DFT results

At the transition-state theory on rev-vdW-DF2//r²SCAN+rVV10 level, the reaction aniline → C6H6N* + H* (by C-H scission) on Ru(0001)-(1×1)-H with H in fcc sites (supercell area 1.01 nm², p_gas = 10 Pa) (remark: this method missed its lab check on sticking probabilities; assumes that the H is carried off; with estimated vibrations) shows a log10(r_net / s⁻¹) per site at 150 °C, competing reactions neglected of -16.7, a log10(r_net / s⁻¹) per site at 250 °C, competing reactions neglected of -13.5, a log10(r_net / s⁻¹) per site at 350 °C, competing reactions neglected of -11.4 and a log10(r_net / s⁻¹) per site at 450 °C, competing reactions neglected of -9.8.
At the HSE06 on r²SCAN geometries level, an In atom (bonded to 5 O; 3.34 Å from the defect) at interstitial H (charge -1; as H on metal; nearest metals Ga at 1.6 Å, Zn at 1.7 Å, In at 3.3 Å, Ga at 3.4 Å and In at 3.4 Å) in amorphous InGaZnO4 of low density (5.24 g/cm³) (remark: such values missed their lab check, which had only other elements; a learned potential made the glass; usually not the lowest form at this charge) shows a ¹¹⁵In quadrupole coupling C_Q (eQV_zz/h) of -54 MHz.